crystal  space group  case  theory  remark  result
Ga₆SbAs₅  P31m  (101̄0) facet, 18.2 Å film  DFT-r2SCAN  -  ionization energy 4.98 eV
chalcopyrite MgSiAs₂  -  Cu incorporated on the Si sublattice, 1 in 10  DFT-r2SCAN  -  a 5.941 angstrom; c lattice constant 10.59 angstrom; average nearest-neighbor distance at the 4-coordinate dopant site 2.360 angstrom; change in average atomic volume -0.157 %
Cu₈In  I4/mmm  (100) facet, 7.8 Å film  DFT (LDA)  -  work function φ 4.55 eV
MoRuCoSi₃  R3m  vanadium incorporated on the Mo sublattice (4-fold site), 1 in 6  DFT-HSE06  doubtful: the cell isn't fully relaxed  average DOS within approximately ±0.4 eV of the Fermi level 0.243 states/eV per atom
Cr₂Rh  Fd3̄m  -  DFT-HSE06  -  average DOS within approximately ±0.4 eV of the Fermi level 0.518 states/eV per atom
LiNbO₂  P6₃/mmc  Ru incorporated on the Li sublattice, 1 in 8  DFT-HSE06  doubtful  calculated maximum bandgap in the neighbourhood of the Fermi energy 1.167 eV
NbN  P6̄2m  Ti incorporated on the Nb sublattice (3-fold site), 1 in 18  DFT-HSE06  -  average DOS within approximately ±0.4 eV of the Fermi level 0.075 states/eV per atom
MoPd₂  Cmcm  (100) facet, 4.1 Å film  DFT-PBEsol  -  average DOS within approximately ±0.2 eV of the Fermi level 1.514 states/eV per atom